DFT results

SrZrSe3 (0 1 0) (Pnma), film 5.9 angstroms in thickness / r2SCAN+D3(BJ) (remark: doubtful: it includes the strain energy of another functional's geometry) / surface energy σ 0.89 J m-2
Mg3YSc3 (0001) (P63/m), film 13.1 angstroms in thickness / PET-OMAD-S (machine-learned potential) / surface energy σ 1.00 J m-2